When a 2D form of SnSiCS (two layers, parallel, Sn over S) is calculated with PBE+D3(BJ) (remark: doubtful), the E_vac − EF is 3.51 eV.
We ran DFT (PBEsol) on a sheet of HfTe2 (two layers, parallel, Te over a deeper Te) and found that its E_vac − EF is 4.76 eV.
We ran DFT-LDA on a 2D form of MnS2 (two layers, turned 180°, S over Mn) and found that its E_vac − EF is 6.01 eV.
We ran HSE03 on a 2D form of GeBi2SeTe3 (two layers, turned 180°, Se over a deeper Te) (remark: doubtful: the step to a band edge, which was taken from another method's bands, may not hold here) and found that its E_vac − EF is 4.11 eV.
When a 2D form of GeSe2 (two layers, parallel, Se over a deeper Se) is calculated with DFT (PBE), the E_vac − EF is 5.53 eV.
We ran DFT-LDA on a sheet of GeSb2Te4 (two layers, parallel, Te over Sb) (remark: doubtful) and found that its E_vac − EF is 4.40 eV.
We ran DFT-LDA on a 2D form of Cr2S2Se (two layers, parallel, S over a deeper S) and found that its E_vac − EF is 5.22 eV.
We ran DFT-LDA on a 2D form of ZrTiBr2 (two layers, turned 180°, Br over Ti) (remark: doubtful) and found that its E_vac − EF is 4.42 eV.
We ran SCAN on a 2D form of TiSe2 (two layers, turned 180°, Se over Se) and found that its E_vac − EF is 5.45 eV.
We ran PBE+D3 on a 2D form of AuInSe2 (two layers, parallel, Au over Se) (remark: doubtful) and found that its E_vac − EF is 4.18 eV.
We ran rev-vdW-DF2 on a 2D form of GeSc2Se2Te2 (two layers, turned 180°, Se over Te) (remark: doubtful) and found that its E_vac − EF is 5.42 eV.
When a 2D form of NbSe2 (two layers, turned 180°, Se over Nb) is calculated with rev-vdW-DF2, the E_vac − EF is 5.76 eV.
When a 2D form of Al2GeI2 (two layers, turned 180°, I over I) is calculated with r2SCAN+D3(BJ), the E_vac − EF is 4.49 eV.
When a 2D form of NbSeTe is calculated with SCAN (remark: doubtful), the E_vac − EF is 5.02 eV.
We ran DFT-LDA on a 2D form of C (two layers, parallel, C over a hollow) (remark: doubtful) and found that its E_vac − EF is 4.52 eV.
When a 2D form of GeSSe (two layers, turned 180°, S over Se) is calculated with PBEsol+D3 (remark: doubtful), the E_vac − EF is 5.66 eV.
We ran DFT (PBEsol) on a 2D form of B2CTe (two layers, parallel, B over B) (remark: doubtful) and found that its E_vac − EF is 2.93 eV.
When a 2D form of VTe2 (two layers, turned 180°, Te over a deeper Te) is calculated with PW91, the E_vac − EF is 4.59 eV.
We ran DFT-LDA on a sheet of Cd2AsBr (two layers, turned 180°, Cd over Cd) (remark: doubtful) and found that its E_vac − EF is 4.81 eV.
When a 2D form of CdSiSeTe2 (two layers, turned 180°, Te over Se) is calculated with DFT (PBEsol) (remark: doubtful), the E_vac − EF is 4.47 eV.
We ran PBE+D3(BJ) on a 2D form of NbSSe (two layers, parallel, Se over S) (remark: doubtful) and found that its E_vac − EF is 5.87 eV.
When a 2D form of HfSeTe is calculated with r2SCAN meta-GGA, the E_vac − EF is 4.77 eV.
We ran r2SCAN meta-GGA on a 2D form of TaS2 (two layers, turned 180°, S over a hollow) and found that its E_vac − EF is 6.09 eV.
We ran PBE+D3 on a 2D form of InPN2 (two layers, parallel, N over In) (remark: doubtful) and found that its E_vac − EF is 4.15 eV.